{"formula": "O dangling bond (backed by one Si) near the interface of SiO2 on Si0.75Ge0.25(001) strained to Si", "case": "5.3 Å into the amorphous SiO2 from interface 1, total charge 0, reaction: O-H + H′2 → O-H′ + HH′", "xc": "r2SCAN", "remark": "one path at one site in one model; the products have a lower arrangement; the same calculation in HSE06 missed its lab check", "ETS − EFS [eV]": 2.81}
{"formula": "amorphous SiO2 with 4.1 OH per nm²", "case": "bis(cyclopentadienyl)ruthenium adsorbed on a full inhibitor layer of acetic acid (bound by AcOH + OH* → C2H3O2* + H2O; 3.4 per nm²), less one molecule per cell,, 1.45 nm² cell", "xc": "ωB97M-V//r2SCAN+rVV10", "remark": "not checked against measurements; one patch of a glass that a learned potential made; the slab has a lower form", "E_ads of the molecule (negative = bound) [eV]": -0.70}
{"formula": "La in place of Hf at the 180° domain wall on (010) in polar orthorhombic (Pca21) Hf0.5Zr0.5O2", "case": "with the tetragonal pattern kept and the polar layers in register, cations ordered in planes that alternate along c, at -2% biaxial strain across the polar axis, charge -1, defect at (0, 0, 0) of the non-polar parent's cell, one defect per 53 Å² of wall, wall moving with oxygen staying in its cation tetrahedron", "xc": "HSE06 on r2SCAN+rVV10 geometries", "remark": "not checked against measurements; the periodic cell distorts the wall's potential step; a lower state, in which the wall leaves or distant rows reverse, isn't counted; corrected for a drift in the clean cell's energy; uncorrected for its images' field, which can attract the wall", "energy barrier for the DW to step through the point defect, easy direction of motion [eV]": 0.164, "barrier to the wall stepping through the defect in the less favorable direction [eV]": 0.206}
{"formula": "thermal ALD of Rh on Rh(111) from Rh(C2H4)2Cp, then N2O", "case": "doses: 10 Pa for 2 s then 100 Pa for 10 s, with 5 s purges", "xc": "a mean-field microkinetic model on optB88-vdW//rev-vdW-DF2 (worse than guessing on published processes)", "remark": "this model missed its lab check; the model has no sink for the precursor's carbon, so any that stays limits growth", "low-temperature edge of the ALD window for temperatures scanned from 50 to 400 °C [°C]": 250}
{"formula": "interstitial B at the Σ11 (113)[1-10] symmetric tilt grain boundary in fluorite CoSi2", "case": "one solute atom per 0.94 nm²", "xc": "r2SCAN", "remark": "not checked against measurements; the host has moments that may be an artifact; the fracture surfaces are metastable", "ΔW_sep per solute atom (Rice-Wang), as-cleaved solute site, negative for embrittlement [eV]": 0.36, "change in ideal work of separation per area, solute remaining where cleavage leaves it [J/m^2]": 0.06, "E_seg^FS of an interstitial solute from bulk CoSi2, solute kept at its as-cleaved position (negative = bound) [eV]": -1.21}
{"formula": "amorphous-phase InGaZnO4", "case": "Zn atom (bonded to 4 O; 3.98 Å from the defect) at an O vacancy holding one H (charge +1; as H on metal; the missing O was bonded to 1 In, 1 Ga and 1 Zn; nearest metals Zn at 2.0 Å, Ga at 2.0 Å, In at 2.5 Å, Ga at 2.7 Å and Ga at 3.1 Å)", "xc": "r2SCAN", "remark": "not checked against measurements; a learned potential made the glass; without the cell's charged background, about 0.2 eV higher per unit of positive charge; with the core hole its sign may differ", "ΔEB(Zn 1s, initial state) with respect to the pristine-film Zn average [eV]": 0.03, "ΔEB(Zn 1s, initial state) with respect to the same site in the defect-free cell [eV]": 0.03}
{"formula": "hexagonal GaN", "case": "H interstitial (H(i)), charge 0, spin 1/2, about C3v symmetry, nucleus: N with 4 Ga at 1.94 to 1.95 Å, 5.18 Å from the atom with the most spin, mean of 3 alike", "xc": "r2SCAN on HSE06 geometries", "remark": "this charge is never the stable one; in a test radical the isotropic part was over 25% off the all-electron value", "isotropic hyperfine parameter A_iso of ¹⁴N [MHz]": 2.67, "¹⁴N anisotropic hyperfine constant b (A∥ = a + 2b) [MHz]": 0.37}
{"formula": "gaseous MoCl2(NCMe)2", "case": "name: bis(acetonitrile)dichloromolybdenum", "xc": "ωB97X-D3(BJ)", "zero-point energy correction [eV]": 2.635}
{"formula": "alpha-Al2O3", "case": "H–vacancy defect pair (H(i)–Va(O)), charge +1, C2 symmetry, atom: the defect's H, with 4 Al as neighbours", "xc": "r2SCAN", "remark": "the H fills the vacancy", "highest local vibrational mode (LVM) frequency with only this atom allowed to move [cm^-1]": 1237, "second-highest vibrational wavenumber from the single-atom partial Hessian (all other atoms frozen) [cm^-1]": 1107, "Einstein-oscillator wavenumber ν̃_E for one atom vibrating along its axis of smallest force constant in an otherwise rigid lattice [cm^-1]": 957}
{"formula": "the reaction AlCpI2* → AlCpI* + I* on Al/Co-terminated CoAl(110)", "xc": "harmonic transition-state theory on RPBE//rev-vdW-DF2", "remark": "a bond is so stretched that an adsorbate may be little more than its pieces; close to its periodic image, so may depend on the cell's size; the barrier may be far too high, as the path may not begin at the reactant's lowest pose; no saddle was found on the path", "log10 of the forward rate constant in s⁻¹ at 200 °C": 4.9, "log10 of the forward rate constant in s⁻¹ at 300 °C": 6.4, "log10 of the forward rate constant in s⁻¹ at 400 °C": 7.5}
{"formula": "dissociation of adsorbed CH3C(CH3)NC into adsorbed CH3C(CH2)NC and H on the Ni/Si-terminated NiSi(111) surface", "xc": "r2SCAN+rVV10//rev-vdW-DF2", "remark": "the same calculation in rev-vdW-DF2 missed its lab check", "activation energy from the adsorbed reactant [eV]": 1.54}
{"formula": "Ti-doped m-HfO2 (P21/c), 6.25 cat% Ti", "case": "epitaxially strained to the (001) plane of the polar phase at +2% biaxial strain, in its own lowest-energy orientation, single Hf30Ti2O64 SQS", "xc": "r2SCAN+rVV10", "lattice parameter β of the monoclinic cell [degrees]": 99.6, "volume per cation [Å3]": 34.12, "average in-plane normal stress, (σ1 + σ2)/2, tension positive [GPa]": -0.2}
{"formula": "oxygen vacancy (V_O) in the vicinity of the Si2N2O/Si(001) interface", "case": "2.8 Å from interface 2 in a-Si2N2O, coordinated by 2 Si", "xc": "HISS", "remark": "one site in one model; shallow levels aren't counted", "q(EF = E_VBM), Si [e]": 2, "stable charge state at the Si CBM [e]": 0.00}
{"formula": "amorphous In-Ga-Zn oxide (In:Ga:Zn = 1:1:4)", "case": "O atom (neighbours Ga at 1.92 Å (which has 4 O), Zn at 2.02 Å (4 O), Zn at 2.03 Å (3 O), Zn at 2.10 Å (5 O); 2.88 Å from the defect) at an O vacancy (charge +1; the missing O was bonded to 1 In and 3 Zn; nearest metals Zn at 1.7 Å, Zn at 1.9 Å, In at 2.1 Å, Zn at 2.5 Å and Ga at 3.6 Å)", "xc": "LAK on r2SCAN geometries", "remark": "not checked against measurements; a learned potential made the glass; it may ionize in a larger cell; this form is never the stable one in HSE06", "¹⁷O isotropic hfcc [MHz]": -59.0, "¹⁷O hyperfine principal value (smallest in magnitude) [MHz]": -50.9, "oxygen-17 principal hyperfine parameter A of intermediate magnitude [MHz]": -51.4, "¹⁷O hyperfine principal value (largest in magnitude) [MHz]": -74.8}
{"formula": "InGaZnO4 (R3m) containing 1.4×10²¹ cm⁻³ of Ge_In defects (11.1% of In sites)", "case": "periodically doped crystal, Ga and Zn segregated by layer, neutral dopants, cell held at the pristine r2SCAN size and shape, no spin-orbit interaction", "xc": "r2SCAN", "remark": "the same calculation in HSE06 missed its lab check", "optical effective mass along the c axis (undoped host, rigid bands, same electron concentration) [mₑ]": 0.519, "optical effective mass for E ⊥ c (pure host, rigid bands, equal electron count) [mₑ]": 0.444}
{"formula": "interfacial S in the Ir(111)/bcc-Ta(110) coincidence-lattice supercell", "case": "one impurity atom per 0.77 nm², near-coincidence match of 6:5 surface cells, in-plane rotation 19.5°, misfit accommodated by straining the tantalum 0.8% and -1.3%", "xc": "PBEsol", "remark": "the same calculation in r2SCAN missed its lab check; an idealized interface, with no sites tried inside the Ta; the conductor would break within itself first", "Rice-Wang embrittlement energy per solute atom, signed negative for embrittlers and positive for cohesion enhancers, solute ending up on the Ir fracture surface [eV]": -3.26}